Computed values

rhombohedral Ba₂Ag₉Al₆Ge₂ in R3̄m by r2SCAN => magnetic moment 0.00 μB per atom
NiRh3Pt in Cm by PBE => magnetic moment 0.14 μB per atom
MgZr in P63/mmc by r2SCAN+rVV10 => magnetic moment 0.00 μB per atom
hexagonal CsCdI₃ in P6₃/mmc by PBE => magnetic moment 0.00 μB per atom
Th7B2C3 in P2/m by r2SCAN => magnetic moment 0.00 μB per atom
tetragonal Sc₃UN₄ in I4/mmm by r2SCAN => magnetic moment 0.00 μB per atom
rhombohedral Tl₂Y₂SnTe₅ in R3m by r2SCAN => magnetic moment 0.00 μB per atom
HgSe in R-3 by r2SCAN+rVV10 => magnetic moment 0.00 μB per atom
rhombohedral Li₂UZrSe₄ in R3̄m by r2SCAN (remark: the magnetic order is undecided) => magnetic moment 0.38 μB per atom
orthorhombic RbFeCl₄ in Pnma by r2SCAN+U+rVV10 => magnetic moment 0.00 μB per atom
hexagonal NaLu₃Ni₂Ge₆ in P6/mmm by r2SCAN => magnetic moment 0.00 μB per atom
monoclinic Li₄TiV₃O₈ in C2/m by r2SCAN+U => magnetic moment 0.00 μB per atom
trigonal RbHo(SO₄)₂ in P3̄m1 by r2SCAN (remark: 4f moments left out) => magnetic moment 0.00 μB per atom
Mn5B16 in P2/m by r2SCAN (remark: the magnetic order is undecided) => magnetic moment 0.02 μB per atom
monoclinic K₄Sr₃Bi₃Se₁₀ in C2/m by r2SCAN+rVV10 => magnetic moment 0.00 μB per atom
orthorhombic Bi₂CuO₂I₃ in C222₁ by r2SCAN+rVV10 => magnetic moment 0.00 μB per atom
LiPrPtSn in Cmc21 by r2SCAN (remark: 4f moments left out) => magnetic moment 0.00 μB per atom
cubic Zr₈O in Fm3̄m by r2SCAN => magnetic moment 0.00 μB per atom
orthorhombic Y₆Ni₂In in Immm by r2SCAN => magnetic moment 0.00 μB per atom
tetragonal SrLaF₅ in P4/mmm by r2SCAN+rVV10 => magnetic moment 0.00 μB per atom
Na3Cr2H9 in P-3m1 by r2SCAN => magnetic moment 0.00 μB per atom
KClO4 in P41212 by r2SCAN => magnetic moment 0.00 μB per atom
cubic LiGdScAl in F4̄3m by r2SCAN => magnetic moment 0.00 μB per atom
orthorhombic MoBr₂F₂ in Cmce by r2SCAN+rVV10 => magnetic moment 0.00 μB per atom
triclinic LaGd₇Be₄O₁₆ in P1 by r2SCAN (remark: the magnetic order is undecided) => magnetic moment 0.25 μB per atom
orthorhombic Rb₂AuTl in Cmcm by HSE06 => magnetic moment 0.00 μB per atom
trigonal SrCaMgP₂ in P3m1 by r2SCANh => magnetic moment 0.00 μB per atom
CaGdZn2Ge2 in P-3m1 by r2SCAN => magnetic moment 1.24 μB per atom
orthorhombic LiMn₆Zn₂Ge₄ in Amm2 by r2SCAN => magnetic moment 0.00 μB per atom
orthorhombic Li₄BeN₂ in Immm by r2SCAN => magnetic moment 0.00 μB per atom
Ti2SeS3 in Pm by r2SCAN+rVV10 => magnetic moment 0.00 μB per atom
tetragonal NaSr₂Zn₂N₃ in I4/mmm by r2SCAN => magnetic moment 0.00 μB per atom